Compound, Space group, Case, Method, Formation energy per atom [eV atom⁻¹], expt.
Na3Sc(BO3)2, "P2_1/c, monoclinic", -, DFT-r2SCAN, -2.67, -
LiBeSi, "P-6m2, hexagonal", -, DFT-r2SCAN, -0.05, -
Na2Be(N3)N, "Aea2, orthorhombic", -, DFT-r2SCAN, -0.34, -
TcPtB, R-3m, -, DFT-r2SCAN, -0.30, -
Na3PO4, "I-42m, tetragonal", non-spin-polarized, DFT-r2SCAN, -2.32, Na3PO4 (P-421c): formation enthalpy = -457 kcal/mol (298 K)
KLiO, "P4/nmm, tetragonal", -, DFT-r2SCAN, -1.43, -
CsCl-type CaTl, -, -, r2SCAN+rVV10, -0.54, "formation enthalpy = -39 kcal/mol (CsCl type, 298 K)"
Li2Mg4Hf9N14, "C2/m, monoclinic", -, r2SCAN+rVV10, -1.69, -
Ca2Cu2P2H, "P-6m2, hexagonal", -, DFT-r2SCAN, -0.84, -
BiSbI4Cl2, "Cm, monoclinic", -, r2SCAN+D4, -0.64, -
SiClF2, "P-1, triclinic", -, r2SCAN+rVV10, -2.55, -
KNaSe, Pnma, -, r2SCAN+rVV10, -1.32, -
Rh5CdZnIn37, "P4, tetragonal", -, DFT-r2SCAN, -0.16, -
Rb4(N3)3I, "P4/mbm, tetragonal", -, r2SCAN+rVV10, -0.46, -
K12Ti2SiS12, P-421c, -, DFT (LDA), -1.31, -
YOS, "I4/mmm, tetragonal", -, r2SCAN+rVV10, -2.90, -
chalcopyrite BeSiAs2, I-42d, -, DFT-r2SCAN, -0.30, -
Ti2Mo3Si3, "P1, triclinic", -, r2SCAN+rVV10, -0.62, -
BaTiSi3O9, "P-6c2, hexagonal", -, r2SCAN+rVV10, -3.24, -
LiBeB3N4, "R3m, rhombohedral", -, DFT-PBE, -1.09, -
GaSi2P, "Pmm2, orthorhombic", -, DFT-r2SCAN, -0.23, -
B3PS2, "R3m, rhombohedral", -, DFT-HSE06, -0.43, -
Rb2LiTlF6, "Fm-3m, cubic", -, DFT-r2SCAN, -2.69, -
TiNiSi-type LaPtSn, "Pnma, orthorhombic", -, DFT-r2SCAN, -1.15, -